formula & symmetry & method & remark & result \\
\hline
Sc2AlN3 & Immm & DFT-PBEsol & without LO-TO splitting & highest zone-center phonon 624 cm⁻¹ \\
trigonal C2HfSi & No. 156 & PET-OMat-S (machine-learned potential) & - & formation energy 0.31 eV per atom \\